According to PBEsol, a sheet of TiSnS2Se2 has a density of states within about 0.2 eV of the Fermi level of 0.154 states/eV per atom.
According to vdW-DF-cx, Au3Ag3In2Sn (space group P3m1) has a density of states within about 0.2 eV of the Fermi level of 0.345 states/eV per atom.
At the PBEsol level, LaNi2PbSi (lanthanum nickel lead silicide) (space group No. 107) shows a density of states within about 0.2 eV of the Fermi level of 0.780 states/eV per atom.
According to PBEsol, the Sr-In-Sn-Pb compound Sr2In2SnPb (space group No. 156) has a density of states within about 0.2 eV of the Fermi level of 0.307 states/eV per atom.
According to PBEsol, PdPt2NiSi4 (palladium platinum nickel silicide) (space group No. 6) has a density of states within about 0.2 eV of the Fermi level of 0.268 states/eV per atom.
At the PBE level, the Ni-Ga compound Ni2Ga (space group No. 194) (remark: doubtful) shows a density of states within about 0.2 eV of the Fermi level of 0.509 states/eV per atom.
At the BLYP level, MgLa2Ge2 (space group P4/mbm) shows a density of states within about 0.2 eV of the Fermi level of 0.363 states/eV per atom.
According to PBE, PbTiTe3 (lead titanium telluride) (space group No. 38) (remark: doubtful) has a density of states within about 0.2 eV of the Fermi level of 0.493 states/eV per atom.
At the optB88-vdW level, LaPd2Sb2 (lanthanum palladium antimonide) (space group No. 129) (+0.5% biaxial strain in the (100) plane) shows a density of states within about 0.2 eV of the Fermi level of 0.391 states/eV per atom, an energy relative to the unstrained cell of 0.233 meV/atom and a mean in-plane stress, positive in tension of 0.299 GPa.
According to r²SCAN+rVV10, GaAlB2N4 (space group P3m1) has a density of states within about 0.2 eV of the Fermi level of 0.314 states/eV per atom.
According to SCAN, fcc Ir has a density of states within about 0.2 eV of the Fermi level of 0.813 states/eV per atom and a mean Fermi velocity of 8.405 10⁵ m/s.
According to r²SCAN, NaCl-type ZnTe has a density of states within about 0.2 eV of the Fermi level of 0.430 states/eV per atom and a mean Fermi velocity of 6.258 10⁵ m/s.
According to PBE+D3(BJ), epsilon-Cu3Sn (space group No. 59) has a density of states within about 0.2 eV of the Fermi level of 0.267 states/eV per atom.
According to rev-vdW-DF2, austenitic Ni2MnGa (+4.5% biaxial strain in the (111) plane) has a density of states within about 0.2 eV of the Fermi level of 0.700 states/eV per atom, a mean Fermi velocity of 4.173 10⁵ m/s, a spin polarisation near the Fermi level of -32.16 % and a largest spin moment on one atom of 3.364 μB. In experiments on unstrained Ni2MnGa (L2_1 austenite, Fm-3m), the ordered moment is 3.84 μB (for Mn, neutron diffraction).
According to r²SCAN, Na2PbSnO4 (space group P-6m2) has a density of states within about 0.2 eV of the Fermi level of 0.080 states/eV per atom.
According to GFN1-xTB (tight binding), Si2CGe (space group No. 160) (+1.5% uniaxial strain along [11-20]) has a density of states within about 0.2 eV of the Fermi level of 0.108 states/eV per atom, an energy relative to the unstrained cell of 1.500 meV/atom and a uniaxial stress, positive in tension of 2.036 GPa.